rev-vdW-DF2 run on reaction HCOOH* → HCO* + OH* on Ru(0001) precovered with 1.9 (Cp) per nm², 1.59 nm² surface supercell (remark: this method missed its lab check on clean surfaces' barriers; a reactant or product has no intact minimum; the clean surface's cell may differ in width) finished: change in transition-state energy from the clean surface, with both energies relative to the gas = -0.13 eV
r²SCAN-D4//ωB97X-D3(BJ) run on gaseous SiEtCl3, name: trichloro(ethyl)silane (remark: this method's mean absolute error is over its lab check's limit) finished: adiabatic electron affinity EA_ad = 0.45 eV
LAK on r²SCAN geometries run on amorphous InGaZnO4 (cooled at 3 K/ps), O atom (bonded to 1 In, 1 Ga and 1 Zn; 2.87 Å from the defect) at an O vacancy (charge +2; the missing O was bonded to 1 In, 1 Ga and 2 Zn; nearest metals Zn at 2.1 Å, Zn at 2.3 Å, In at 2.5 Å, Zn at 3.0 Å and Ga at 3.1 Å) (remark: such values missed their lab check; a learned potential made the glass; includes a lasting rearrangement of the glass) finished: C_Q(¹⁷O) = 4.47 MHz
PBEsol ΔSCF on r²SCAN+rVV10 geometries run on clean (001) face of TiSi2 in the C54 structure, surface Ti atom (bonded to 8 Si, and to Xe of the adsorbate; 0.1 Å below the adsorbate-free surface's top heavy atom) beside reacted XeF2 (split into Xe (on Ti) and 2 × F (on Ti)), areal coverage of 0.64 per square nanometer (remark: its lab check passed, but had no case like this; the thin slab distorts; the surface is metastable, as it has a lower form; its calibration, in a metal, may not carry over; other products may be lower) finished: Ti 2p3/2 XPS peak position on a Fermi-referenced binding-energy scale calibrated with one measured line = 453.68 eV
r²SCAN+SOC run on LaPt2Ge2 (P21/c), crystal structure from r²SCAN, cell edges b, c, a in order of increasing length finished: average Fermi velocity = 4.67 ×10⁵ m/s
r2SCAN run on AlN (P63mc), wurtzite structure, in shear on (11-20) along [0001], other stresses relaxed finished: shear stress based on instantaneous area at a shear strain γ of 1.4% = 1.74 GPa, shear stress based on instantaneous area at a shear strain γ of 3.5% = 4.34 GPa, shear stress based on instantaneous area at a shear strain γ of 7% = 8.63 GPa, shear stress based on instantaneous area at a shear strain γ of 10.5% = 12.8 GPa, shear stress based on instantaneous area at a shear strain γ of 14% = 16.9 GPa, shear stress based on instantaneous area at a shear strain γ of 17.5% = 20.7 GPa
r²SCAN+rVV10 run on Sr-doped monoclinic HfO2 (P21/c) with Sr on 6.25% of cation sites and charge-compensating vacancies on 3.12% of O sites, ε_xx = ε_yy = 0% referred to the polar phase's (001) plane, this phase's own lowest-energy orientation, one SQS realization, Hf30Sr2O62 (remark: not checked against measurements) finished: mean strain-clamped static permittivity, electronic plus ionic = 18.0, out-of-plane static dielectric constant (constant strain, long axis parallel to the film normal, twofold axis perpendicular to it) = 15.5, average high-frequency dielectric constant ε_∞ = 4.50, lowest eigenvalue of the clamped static dielectric tensor = 15.0, intermediate principal static dielectric constant (strain-clamped) = 18.4, maximum principal value of the clamped static dielectric tensor (constant strain) = 20.6
HSE06 run on monoclinic hafnium dioxide, point defect N(i), chemical potentials referenced to the elemental phases (remark: a lower state may be missing; not checked against measurements) finished: defect formation energy at the valence band maximum (q = -1) = 7.50 eV
PBEsol run on a 2-atom Cu cluster on α-cristobalite SiO2(101) with 4.9 F per nm², unreacted with the surface (remark: the same calculation in r2SCAN+rVV10 missed its lab check) finished: energy of the heaped or upright form less the flat-lying form = -0.13 eV
ωB97X-D3(BJ) run on gaseous SbO2Cl⁻, doublet, anion of: chlorodioxoantimony finished: central atom–ligand distance d(Sb–O) = 1.841 Å, antimony–chlorine distance = 2.452 Å, Cl-Sb-O bond angle = 104 deg, bond angle ∠(O–Sb–O) = 119 deg
r²SCAN+rVV10 run on lutetium-doped GaN, hexagonal BN-like polymorph with planarity enforced, 8.33% cation-site doping, epitaxially strained to the (0001) plane of the wurtzite phase at -3% biaxial strain, single Ga44Lu4N48 SQS finished: cell volume normalised by the number of cation sites = 24.86 Å^3, unit-cell c/a ratio = 1.882, in-plane film stress, averaged over the two in-plane directions (tensile > 0) = -15.5 GPa
r²SCAN+rVV10 on rescaled rev-vdW-DF2 geometries run on Sb in place of one Ta atom in the top plane of the Ta(110) surface (remark: the same calculation in rev-vdW-DF2 missed its lab check on pure metals) finished: substitution energy E_sub with SbH3 gas minus 3/2 H2 as the Sb reservoir and solid Ta as the Ta reservoir = -3.45 eV, energy of segregation from the corresponding site 4.6 Å deep to this site (negative if favorable) = -1.60 eV
LDA run on rutile TiO2 with 1 Ti replaced by Lu and 1 by Ta in a supercell of 8 formula units, most stable of the configurations tested, unstressed, monoclinic Cm, axes as in ideal rutile with a ≤ b (remark: not checked against measurements; the cell is polar, so this may be a frozen ferroelectric's response; undoped rutile TiO2 comes out much too soft; includes local shifts around the defects) finished: polarization estimated from nominal ionic charges = 3.1 μC/cm²
r2SCAN run on sapphire (aluminium oxide), (H(i)–Zr(Al)) defect complex, charge -1, C3 symmetry, local vibrational mode: the 2nd highest of 2, 2-fold degenerate finished: deuterium isotopic shift Δν in the harmonic approximation (D substituted for the defect H) = -311.1 1/cm, H/D wavenumber ratio in the harmonic approximation on deuteration of the defect = 1.350
r²SCAN+rVV10//rev-vdW-DF2 run on an adlayer of CH on Mo(110), 1.12 nm² cell finished: mean reaction energy per adsorbate for forming the adlayer from CH4(g) and H2(g), at 0.9 nm⁻² = 0.16 eV, mean reaction energy per adsorbate for forming the adlayer from CH4(g) and H2(g), at 3.6 nm⁻² = 0.08 eV, mean reaction energy per adsorbate for forming the adlayer from CH4(g) and H2(g), at 5.3 nm⁻² = 0.33 eV, mean reaction energy per adsorbate for forming the adlayer from CH4(g) and H2(g), at 7.1 nm⁻² = 0.43 eV, mean reaction energy per adsorbate for forming the adlayer from CH4(g) and H2(g), at 8.9 nm⁻² = 0.58 eV, mean reaction energy per adsorbate for forming the adlayer from CH4(g) and H2(g), at 10.7 nm⁻² = 0.72 eV
PBE0-D3(BJ)//ωB97X-D3(BJ) run on protonolysis reaction BCl3(g) + HN(CH3)2(g) → BCl2N(CH3)2(g) + HCl(g) finished: enthalpy change of the reaction at 298 K = -65.6 kJ mol⁻¹
B3LYP-D4/C-PCM run on intermediate in the aqueous cleavage of the Hf-N bond of Hf(OH)3-NHHf(OH)3 (a cluster model of the oxidised surface of a nitride of Hf) by HF, 3 further explicit waters, etchant at 1 mol/L, a path on which the metal first binds the new group; at this point: with the bond whole and a new group other than water on the metal finished: interatomic distance r(Hf-N) for the bond to the departing group = 2.291 Å, Hf–F bond distance (new bond) = 2.012 Å, entering group–reaction centre–leaving group bond angle = 158 deg
transition-state theory on r²SCAN+rVV10 run on Si(111):F with one F per top Si, etch step (*Si)3Si• + SF4(g) → (*Si)3SiF + SF3(g) (the dangling bond taking F from SF4), surface unit cell of 1.15 nm² (remark: this method missed its lab check on barriers; semilocal DFT tends to lower or remove radicals' barriers) finished: log10(rate/s⁻¹) per free site, from the gas at 1 Torr and 25 °C = 4.7, log10(rate/s⁻¹) per free site, from the gas at 1 Torr and 250 °C = 3.6, log10(rate/s⁻¹) per free site, from the gas at 1 Torr and 600 °C = 3.1, log10 k (k in s⁻¹) at 25 °C, starting from the adsorbed state = 10.5, log10 k (k in s⁻¹) at 250 °C, starting from the adsorbed state = 11.5, log10 k (k in s⁻¹) at 600 °C, starting from the adsorbed state = 12.0
PBE0-D3(BJ) run on gaseous V(NtBu)Et3 finished: permanent electric dipole moment = 0.25 D, HOMO level = -6.83 eV, theoretical E_gap (HOMO-LUMO) = 5.72 eV, ZPE = 833.7 kJ mol⁻¹, S°(298 K) = 589 J/(mol K), ω of the strongest IR band (harmonic) = 1346 1/cm
r²SCAN+rVV10 run on a free-standing (101) film of 6 cation layers cut from polar orthorhombic (Pca21) ZrO2, polar axis c, with 3 H2O taken up on each face and 1 × (H⁺ taken off on the positive face and H⁺ added on the negative face) per 37 Å² cell (remark: not checked against measurements) finished: interplanar spacing of cation planes 1 and 2, indexed from the surface the polarization points toward = 1.708 Å, interplanar spacing of cation planes 2 and 3, indexed from the surface the polarization points toward = 1.875 Å, interplanar spacing of cation planes 3 and 4, indexed from the surface the polarization points toward = 1.840 Å, interplanar spacing of cation planes 4 and 5, indexed from the surface the polarization points toward = 1.815 Å, interplanar spacing of cation planes 5 and 6, indexed from the surface the polarization points toward = 1.821 Å